Calculated properties

r2SCAN gives off-center substitutional N at the Al site in Ni2Al3 in P-3m1, No. 164 (aluminum site, Wyckoff 1a) a relaxation volume (180-site supercell) of -1.1 Å³, a distance from the defect atom to the nearest Ni atom of 1.84 Å, a displacement of the N defect atom from the center of its site of 1.08 Å and a Bader charge of the N defect atom of -1.35 e. r2SCAN gives a Zn atom (neighbours O at 1.92, 2.02, 2.05 and 2.43 Å; H at 1.70 Å; nearest metal Ga at 3.13 Å; 1.7 Å from the defect) at interstitial H (charge 0; as H on metal; nearest metals Zn at 1.7 Å, Ga at 2.5 Å, Ga at 2.8 Å, Ga at 2.9 Å and In at 2.9 Å) in In-Ga-Zn oxide (amorphous, 1:2:1 metal atomic ratio) (remark: a learned potential made the glass; the isotropic part lacks core polarization; this form is never the stable one in HSE06) an isotropic ⁶⁷Zn hyperfine coupling of 22.0 MHz, a principal ⁶⁷Zn hyperfine value (smallest in size) of 9.4 MHz, a principal ⁶⁷Zn hyperfine value (middle in size) of 10.0 MHz and a principal ⁶⁷Zn hyperfine value (largest in size) of 46.7 MHz. r2SCAN+rVV10 predicts that the etch step (*O)3SiF + H2S(g) → (*O)2SiF(SH) + *OH (H2S breaking the Si-O back bond) on a-SiO2 (4.1 OH/nm²) (at the Si atom initially bonded to one F (1.58 Å) and three O (1.60, 1.61, 1.63 Å), 1.63 Å bond cleaved, 1.45 nm² surface cell) (remark: not checked against measurements; one patch of a glass that a learned potential made; one site of one small amorphous model; the reference surface relaxed to a lower form; the surface is metastable, as it has a lower form) has an adsorption energy before reaction (negative if bound) of -0.43 eV and a reaction energy (from the separated reactants to the product) of -0.37 eV. harmonic transition-state theory on rev-vdW-DF2 predicts that CHOH(a) → COH(a) + H(a) on the Ni(111) facet (remark: this method missed its lab check on barriers) has a log10 of the forward rate constant in s⁻¹ (200 °C) of 12.7, a log10 of the forward rate constant in s⁻¹ (300 °C) of 12.8, a log10 of the forward rate constant in s⁻¹ (400 °C) of 12.9 and a log10 of the backward rate constant in s⁻¹ (300 °C, per site at unit coverages) of 5.5. B2GP-PLYP-D3(BJ)//ωB97X-D3(BJ) gives gaseous TaH2F⁻ (quartet, anion of: fluorodihydridotantalum) (remark: the doublet is spin-contaminated, so the true gap may differ much; a ground state's spin is unsure) an electronic energy of the doublet relative to the quartet of 0.05 eV. HSE06 gives the Tc_{Si} defect in 4H-silicon carbide in P6_3mc, No. 186 (minimum-energy configuration at every charge state) (remark: not checked against measurements) a lowest principal value of the elastic dipole (positive if it expands the crystal) (charge +1, Fermi level at the valence band top) of 2.9 eV, a middle principal value of the elastic dipole (positive if it expands the crystal) (charge +1, Fermi level at the valence band top) of 9.7 eV and a highest principal value of the elastic dipole (positive if it expands the crystal) (charge +1, Fermi level at the valence band top) of 9.7 eV. HISS gives the V_{In} defect in bixbyite indium oxide (In site surrounded by 6 O atoms averaging 2.19 Å away, m_tot(q = 0) = 1 μB, m_tot(q = -1) = 0 μB) (remark: one charge is never the lowest (negative U); the host also self-traps holes; such values missed their lab check) an emission width at 0 K (hole capture at charge -1) of 0.55 eV. B3LYP-D4/C-PCM predicts that the first intermediate in the aqueous cleavage of the Ge-Ge bond of GeH(GeH3)F-GeH3 (a cluster model of germanium) by HF (3 further explicit waters, etchant at 1 mol/L, associative path; at this point: adduct) has a Ge-Ge distance (bond to the leaving group) of 2.436 Å. scalar-relativistic ωB97M-V gives a single gas-phase pair of neutral He and Cr atoms (most stable electronic state found, E = 0 for the dissociated atoms) (remark: not checked against measurements) an interaction energy (1.2 Å apart) of 5.028 eV, an interaction energy (1.3 Å apart) of 3.311 eV, an interaction energy (1.4 Å apart) of 2.268 eV, an interaction energy (1.5 Å apart) of 1.644 eV, an interaction energy (1.6 Å apart) of 1.175 eV and an interaction energy (1.8 Å apart) of 0.662 eV. HSE06 predicts that Ta on Mo's site in free-standing monolayer 2H-MoSe2 (remark: depends on the cell's size; such values missed their lab check) has a transition level above valence band (+1/0) of -0.23 eV, a transition level below conduction band (+1/0) of 2.21 eV and a transition level relative to the vacuum level (+1/0) of -5.96 eV. rev-vdW-DF2 predicts that the splitting of adsorbed SiCl3N(CH3)2 into adsorbed SiCl2N(CH3)2 and one chlorine adatom on the silicon-terminated (210) face of TiSi (axis lengths b < c < a) (remark: not checked against measurements) has a reaction energy (each species adsorbed separately) of -1.51 eV. r2SCAN on HSE06 geometries gives the Ti_{Sn} defect in rutile tin dioxide (charge +1, spin 1/2, about C2v symmetry, nucleus: Sn with 6 O at 2.05 to 2.09 Å, 4.83 Å from the atom with the most spin, mean of 4 alike) a net spin on the atom (in its Voronoi cell) of 0.000 electrons. r2SCAN+rVV10 gives the reaction O-H* + Mo(NtBu)2(NMe2)2 → O-Mo(NtBu)2(NMe2)* + HNMe2 (Mo(NtBu)2(NMe2)2 = bis(tert-butylimido)bis(dimethylamido)molybdenum) at a full inhibitor layer of ethanol (bound by EtOH + OH* → C2H5O* + H2O; 5.4 per nm²) on amorphous Al2O3 with 7.2 OH per nm² (1.11 nm² cell) (remark: not checked against measurements; a surface atom is drawn up, over an unknown barrier; an unconfirmed saddle; crowded by its periodic images; one patch of a glass that a learned potential made; the slab has a lower form) an activation barrier (from the adsorbed state) of 2.72 eV. transition-state theory with Eckart tunneling on PBE0-D3(BJ)//ωB97X-D3(BJ) predicts that the gas-phase reaction Al(CH3CH(CH3)O)(CH3)2 + Si(NH2)4 → Al(CH3)2(NH2) + Si(NH2)3(OCH(CH3)2) (second reactant: a molecular model of an amino group; surface modeled: silicon nitride) (remark: not checked against measurements; the pair has a much lower bound form, so the molecule may stay on the site instead; overstated, as the saddle lies below the reactants) has a log10 of the rate constant in cm³ molecule⁻¹ s⁻¹ (100 °C, high-pressure limit) of -9.8, a log10 of the rate constant in cm³ molecule⁻¹ s⁻¹ (200 °C, high-pressure limit) of -11.1, a log10 of the rate constant in cm³ molecule⁻¹ s⁻¹ (300 °C, high-pressure limit) of -12.0 and a log10 of the rate constant in cm³ molecule⁻¹ s⁻¹ (400 °C, high-pressure limit) of -12.7. r2SCAN ΔSCF on r2SCAN+rVV10 geometries gives an O atom (bonded to H and C; donating an H bond to O) of intact adsorbed tBuCOOH on Ru(0001) surface with a 1/4 ML p(2×2) oxygen adlayer in hcp hollow sites (at a coverage of 0.99/nm²) (remark: its lab check passed, but had no case like this) a core-level O 1s binding energy (from the Fermi level, calibrated to one measured line) of 533.24 eV. r2SCAN+rVV10 predicts that the ligand transfer F* + Al(CH3)3 → CH3* + AlF(CH3)2, which hands CH3 to a top Mg atom (originally bonded to 5 F) on (110) MgF2 (simulation cell with a 1.58 nm² cross-section parallel to the surface) (remark: not checked against measurements) has an adsorption energy before reaction (negative if bound) of -1.47 eV and a reaction energy (from the separated reactants to the separated products) of 1.40 eV. r2SCAN+rVV10 predicts that the reaction SiHCl(g) → SiHCl* (addition to dangling bonds; the Si atom bridges the two sites) at two neighbouring rebonded atoms at a step's foot (bare Si and bare Si) on clean 2×1-reconstructed Si(001) surface containing rebonded SB steps (cell cross-section 4.73 nm² parallel to the surface) (remark: a structure isn't fully relaxed; the steps were kept buckled, though a level form with spins is lower in some methods) has a zero-point correction to the reaction energy (from the separated reactants to the product) of 0.12 eV. r2SCAN-D4//ωB97X-D3(BJ) gives the gas-phase dissociation IrMeCl → IrCl + CH3 (remark: not checked against measurements; a ground state's spin is unsure) a bond dissociation energy at 0 K of 2.63 eV. r2SCAN+rVV10 predicts that TiO2:Zr (rutile, 1 Zr_Ti in 8 f.u.) (monoclinic Cm structure, constrained to the MoO2 lattice in the (110) film plane) (remark: not checked against measurements; for one orientation of the dopants) has a mean bond length of Ti of 1.913 Å, a shortest bond of Ti of 1.811 Å, an effective coordination number of Ti of 5.4, a largest displacement of Ti from its ideal site of 0.31 Å, a mean bond length of Zr of 2.053 Å and a shortest bond of Zr of 2.027 Å. r2SCAN predicts that an O atom (bonded to 3 Zn at 1.89 to 1.93 Å) in amorphous indium zinc oxide with an atomic In:Zn ratio of 1:5 (quenched structure 1, no defects) (remark: such values missed their lab check; a learned potential made the glass) has a quadrupole coupling C_Q of ¹⁷O of 2.97 MHz and a field-gradient asymmetry η of 0.58. r2SCAN gives a substrate-free layer, 0.76 nm thick, parallel to the (110) plane of copper in Fm-3m, No. 225 (slab of 6 atomic layers, ordered H adlayer (5.5 atoms/nm²) on the top surface, 300 K, transport along [1-10], projected onto atomic spheres) a share of the ballistic conductance (layer 6 from the top) of 16.1 %. scalar-relativistic r2SCAN predicts that a single gas-phase pair of neutral Ag and In atoms (classical trajectories on the repulsive branch of the lowest potential curve found, at the stated c.m. energy) (remark: not checked against measurements) has a momentum-transfer cross section (at 100 eV) of 5.38 Å², a momentum-transfer cross section (at 300 eV) of 3.48 Å², a momentum-transfer cross section (at 1000 eV) of 1.94 Å² and a momentum-transfer cross section (at 3000 eV) of 1.06 Å². RPBE//r2SCAN+rVV10 gives the reaction I(g) → I(surface) on I/Ag(111) with 6.9 I atoms nm⁻² adsorbed on the originally clean surface (simulation cell with a 0.86 nm² cross-section parallel to the surface) (remark: r2SCAN+rVV10 missed its lab check; a rebuilt layer, which a real surface needn't reach) a mean reaction energy (from zero up to this coverage) of -1.64 eV. HSE06 on r2SCAN geometries predicts that an O atom (bonded to 3 In; 2.57 Å from the defect) at interstitial H (charge -1; as H on metal; nearest metals In at 1.9 Å, In at 2.0 Å, Ga at 3.0 Å, In at 3.1 Å and In at 3.4 Å) in amorphous indium gallium oxide with an atomic In:Ga ratio of 3:1 (remark: such values missed their lab check; a learned potential made the glass; usually not the lowest form at this charge; includes a lasting rearrangement of the glass) has a quadrupole coupling C_Q of ¹⁷O of 5.03 MHz. r2SCAN-D4//ωB97X-D3(BJ) predicts that the gas-phase dissociation HfCp(NH2)2 → HfCp(NH2) + NH2 (remark: not checked against measurements) has a bond dissociation energy at 0 K of 4.44 eV. HSEsol predicts that the V_{Ca} defect in cubic calcium fluoride (minimum-energy configuration at every charge state) (remark: not checked against measurements) has a transition level above valence band (-1/-2) of 1.83 eV, a pressure coefficient of the transition level's height above the valence band (-1/-2) of 44 meV/GPa and a pressure coefficient of the transition level's depth below the conduction band (-1/-2) of 25 meV/GPa. r2SCAN gives 3C-SiC:Sn (F-43m, 0.926% of Si sites, [Sn] = 4.5×10²⁰ cm⁻³) (neutral dopants arranged periodically, cell fixed to the undoped r2SCAN cell) (remark: not checked against measurements) a mean linear lattice strain if the cell were freed of 0.145 %, a linear lattice strain per dopant density of 3.24 Å³ and a computed change in the band gap from the dopants' lattice strain alone of 0.003 eV. scalar-relativistic r2SCAN gives an isolated pair of neutral Mn and Pt atoms (lowest electronic state found, spin-unrestricted) a net number of unpaired spins (0.3 Å apart) of 1, a net number of unpaired spins (0.35 Å apart) of 1, a net number of unpaired spins (0.4 Å apart) of 3, a net number of unpaired spins (0.45 Å apart) of 3, a net number of unpaired spins (0.5 Å apart) of 3 and a net number of unpaired spins (0.6 Å apart) of 3. RPBE//rev-vdW-DF2 predicts that dissociation of adsorbed AlH2Br into adsorbed AlH2 and an adsorbed Br atom on Al-terminated γ-TiAl(110) has an energy of the transition state relative to the gas-phase reactant of -1.16 eV. r2SCAN+rVV10 on rev-vdW-DF2 geometries gives an ordered monolayer of the alcohol C12H26O (R-OH → RO* + H*, R = dodecyl, H* on a surface anion) on bare monoclinic HfO2(001) (2.53 molecules per nm², 2 per cell) (remark: this kind of calculation missed its lab check; such changes were mostly too negative; includes a rearrangement of the surface) a change in work function on coating (the step in the vacuum level, with no band bending) of -0.95 eV. rev-vdW-DF2 gives an adlayer of CH2CHCHCH2 on Ir(211) (1.09 nm² cell) a work function (0.9 per nm²) of 4.85 eV, a mean Bader charge per adsorbate (0.9 per nm²) of -0.15 e, a work function (1.8 per nm²) of 4.39 eV, a mean Bader charge per adsorbate (1.8 per nm²) of -0.21 e, a work function (2.7 per nm²) of 4.21 eV and a mean Bader charge per adsorbate (2.7 per nm²) of -0.25 e. r2SCAN gives LiNbO3 in R3c (LiNbO3-type structure, in compression along [10-10], other stresses relaxed) (remark: on a k-mesh that may miss the band edges) a computed band gap (at 10% compressive strain) of 3.82 eV, a computed band gap (at 12% compressive strain) of 3.72 eV, a computed band gap (at 14% compressive strain) of 3.58 eV and a computed band gap (at 16% compressive strain) of 3.36 eV.